Calculated properties

O vacancy in a stack of orthorhombic Hf0.5Zr0.5O2 between W(001) electrodes, sheet concentration of 7.5×10¹³ cm⁻² in orthorhombic-phase Hf0.5Zr0.5O2, 4.1 Å from the electrode's outer atomic plane at interface 1, site with bonds to 1 Hf and 2 Zr
functional: HSE06 hybrid DFT
remark: one site in one model; only its sign was checked against measurements
shift of the electron barrier (positive if the effective work function rises): 0.00 eV

interstitial O in a stack of monoclinic HfO2(010) between TiN(001) electrodes, 4.1 Å from the electrode's outer plane at interface 1, in the monoclinic HfO2, 9.4×10¹³ per cm²
functional: r2SCAN meta-GGA
remark: one site in one model; includes another atom's leaving its site; includes a wider rearrangement of the stack; only its sign was checked against measurements
shift of the electron barrier (positive if the effective work function rises): 0.70 eV

H interstitial in an Pt(111)/amorphous HfO2/Pt(111) stack, 3.0 Å deep in the electrode from interface 1, areal density 9.9×10¹³ cm⁻²
functional: r2SCAN meta-GGA
remark: one site in one model; only its sign was checked against measurements
shift of the electron barrier (positive if the effective work function rises): 0.02 eV

interstitial N in a stack of orthorhombic Hf0.5Zr0.5O2 between TiN(111) electrodes, at interface 1, 1.4 Å away from the last atomic plane of the electrode, 6.3×10¹³ cm⁻²
functional: DFT (PBEsol)
remark: one site in one model; the oxide holds a little charge at the Fermi level; only its sign was checked against measurements
shift of the electron barrier (positive if the effective work function rises): -0.01 eV

interstitial H in a TiN(001)/a-ZrO2/TiN(001) stack, at interface 1, 1.8 Å away from the last atomic plane of the electrode, 8.6×10¹³ cm⁻²
functional: r2SCAN meta-GGA
remark: one site in one model; the oxide holds a little charge at the Fermi level; only its sign was checked against measurements
shift of the electron barrier (positive if the effective work function rises): -0.09 eV

H on O's site in a stack of amorphous HfO2 between TaN(001) electrodes, 1.7 Å from the electrode's outer plane at interface 1, at a site bonded to 3 Hf + 1 Ta, 8.0×10¹³ per cm²
functional: HSE06 hybrid DFT
remark: one site in one model; only its sign was checked against measurements
shift of the electron barrier (positive if the effective work function rises): -0.18 eV

oxygen vacancy in an O-rich Mo(110)/a-SiO2/Mo(110) stack (1.8 additional O per nm²), in the a-SiO2 dielectric, 3.6 Å from the terminating plane of the electrode at interface 2, first shell of 2 Si, density per area 8.9×10¹³ cm⁻²
functional: LAK
remark: one site in one model; includes a wider rearrangement of the stack; another form of the defect shifts it differently; only its sign was checked against measurements
shift of the electron barrier (positive if the effective work function rises): 0.03 eV

Nb on Si's site in a stack of amorphous SiO2 between Ru(0001) electrodes with 1.1 more O per nm², 2.5 Å from the electrode's outer plane at interface 1, at a site bonded to 4 O, 10.5×10¹³ per cm²
functional: DFT (PBEsol)
remark: one site in one model; only its sign was checked against measurements
shift of the electron barrier (positive if the effective work function rises): -0.21 eV

V_O defect in the Mo(110)–m-HfO2(010)–Mo(110) sandwich, in monoclinic HfO2, 4.0 Å from the outermost electrode layer at interface 1, site with 4 Hf nearest neighbours, areal density 9.4×10¹³ cm⁻²
functional: r2SCAN meta-GGA
remark: one site in one model; only its sign was checked against measurements
shift of the electron barrier (positive if the effective work function rises): 0.00 eV

O interstitial in an Mo(110)/amorphous Al2O3/Mo(110) stack, 3.3 Å deep in the electrode from interface 1, areal density 8.9×10¹³ cm⁻²
functional: r2SCAN meta-GGA
remark: one site in one model; only its sign was checked against measurements
shift of the electron barrier (positive if the effective work function rises): -0.05 eV

O vacancy in a stack of amorphous HfO2 and amorphous SiO2 between TiN(001) electrodes with 1.7 more O per nm², 2.1 Å off the electrode's outermost plane at interface 1 (with a-HfO2), site: 2 Hf + 1 Ti, 8.6×10¹³ per cm²
functional: HSE06 hybrid DFT
remark: one site in one model; the defect moves or rebonds away from this site; only its sign was checked against measurements
shift of the electron barrier (positive if the effective work function rises): 0.03 eV

interstitial O in a stack of amorphous Ta2O5 between TiN(001) electrodes with 5.2 more O per nm², 1.8 Å from the electrode's outer plane at interface 1, 8.6×10¹³ per cm²
functional: r2SCAN meta-GGA
remark: one site in one model; includes a wider rearrangement of the stack; only its sign was checked against measurements
shift of the electron barrier (positive if the effective work function rises): 0.11 eV

V_O in an amorphous-HfO2 stack between Ti3AlC(001) electrodes, distance to the outermost electrode plane 1.8 Å, interface 1, neighbours: 1 Al, 2 Hf, sheet density 7.2×10¹³ cm⁻²
functional: r2SCAN meta-GGA
remark: one site in one model; the oxide holds a little charge at the Fermi level; only its sign was checked against measurements
shift of the electron barrier (positive if the effective work function rises): -0.01 eV

C interstitial in an Ru(0001)/amorphous HfO2/Ru(0001) stack, at interface 1, 1.0 Å away from the last atomic plane of the electrode, 10.5×10¹³ cm⁻²
functional: r2SCAN meta-GGA
remark: one site in one model; only its sign was checked against measurements
shift of the electron barrier (positive if the effective work function rises): 0.10 eV

interstitial O in a stack of amorphous ZrO2 between Pt(111) electrodes, 1.1 Å from the electrode's outer plane at interface 1, 9.9×10¹³ per cm²
functional: HSE06 hybrid DFT
remark: one site in one model; run without spin; only its sign was checked against measurements
shift of the electron barrier (positive if the effective work function rises): 0.00 eV

Ti vacancy in a stack of amorphous SiO2 between TiN(001) electrodes with 1.7 more O per nm², interface 1, electrode-side interfacial plane, coordination 5 N, 8.6×10^13 cm^-2
functional: r2SCAN meta-GGA
remark: one site in one model; only its sign was checked against measurements
shift of the electron barrier (positive if the effective work function rises): 0.09 eV

tungsten-electrode stack, W(110)/a-HfO2/W(110), with one oxygen vacancy, distance to the outermost electrode plane 1.2 Å, interface 1, neighbours: 1 Hf, 3 W, sheet density 8.8×10¹³ cm⁻²
functional: DFT (PBEsol)
remark: one site in one model; only its sign was checked against measurements
shift of the electron barrier (positive if the effective work function rises): 0.06 eV

V_O in TiN(001)/a-Al2O3/TiN(001) with 5.2×10¹⁴ cm⁻² extra O, in the a-Al2O3 dielectric, 3.9 Å from the terminating plane of the electrode at interface 1, first shell of 3 Al, density per area 8.6×10¹³ cm⁻²
functional: LAK
remark: one site in one model; only its sign was checked against measurements
shift of the electron barrier (positive if the effective work function rises): -0.57 eV

C on O's site in a stack of monoclinic HfO2(001) between TaC(001) electrodes, 1.3 Å from the electrode's outer plane at interface 1, at a site bonded to 2 Hf + 1 Ta, 7.5×10¹³ per cm²
functional: HSE06 hybrid DFT
remark: one site in one model; the defect moves or rebonds away from this site; another form of the defect shifts it differently; only its sign was checked against measurements
shift of the electron barrier (positive if the effective work function rises): 0.06 eV

platinum-electrode stack, Pt(111)/a-Al2O3/Pt(111), with one oxygen vacancy, distance to the outermost electrode plane 2.2 Å, interface 2, neighbours: 2 Al, 1 Pt, sheet density 9.9×10¹³ cm⁻²
functional: LAK
remark: one site in one model; another form of the defect shifts it differently; run without spin; only its sign was checked against measurements
shift of the electron barrier (positive if the effective work function rises): -0.52 eV

interstitial O in a stack of amorphous SiO2 sandwiched between W(110) electrodes, with an excess of 1.8 O per nm², 3.6 Å deep in the electrode from interface 1, areal density 8.8×10¹³ cm⁻²
functional: HSE06 hybrid DFT
remark: one site in one model; only its sign was checked against measurements
shift of the electron barrier (positive if the effective work function rises): 0.05 eV